First-principles data

compound  symmetry  case  theory  remark  maximum zone-center phonon frequency (no LO-TO splitting) [cm⁻¹]
Cd2 S2 Te3 Zn3  R3m, rhombohedral  at 0.5 gigapascals  HSE06  without LO-TO splitting  316
K4 Sb2 Zn1  R-3m, rhombohedral  -  PET-MAD-S 1.6 (machine-learned potential)  without LO-TO splitting  294
MgTiCu4  F-43m  -  PET-MAD-S 1.6 (machine-learned potential)  without LO-TO splitting  346
Ba2 Br2 C1 N2  C2/m, monoclinic  (001) in-plane biaxial strain of -1.5%, no out-of-plane cell relaxation  PBEsol  without LO-TO splitting  1999
Cr4 Ru1  I4/m, tetragonal  biaxially strained by -2% in the (001) plane  r2SCAN  without LO-TO splitting  338
Ag1 In1 Mg2 Se4  I-42m, tetragonal  -  PBEsol  without LO-TO splitting  276
Lu1 Ni2 Si2  I4/mmm, tetragonal  -2% axial strain in the [100] direction  r2SCAN  without LO-TO splitting  428
fluorite-type PtAl2  Fm-3m  -1.2% uniaxial strain along [111]  MEAM (force field)  without LO-TO splitting  412